NaPSr in P4/nmm, #129 by r2SCAN meta-GGA => volume 26 Å³/atom